First-principles data

When HfIr deposited on a-SiO2 is calculated with r²SCAN with HSE06 band edges (remark: a learned potential made the glass; doubtful), the hole barrier is 5.22 eV.

When the MgF2(110)–Cu(001) interface is calculated with r²SCAN+rVV10 (remark: this method failed a lab check: a work of adhesion's change between two substrates), the work of separation is 0.580 J/m², the work of adhesion (at most twice the metal's surface energy) is 0.577 J/m² and the contact angle is 136 degrees.

When EuSi2 on GaAs(001) is calculated with r²SCAN with HSE06 band edges (remark: this method failed a lab check: a barrier's change between two contacts on one III–V crystal; this method failed a lab check: a barrier's change between two nitrides or other such compounds on Si or Ge), the electron barrier is 0.616 eV and the hole barrier is 0.610 eV.

When R-3m Sb(0001) on Pnma Sb2S3(100) is calculated with r²SCAN+rVV10, the shortest distance across is 3.42 Å and the interface dipole is 0.00237 eV.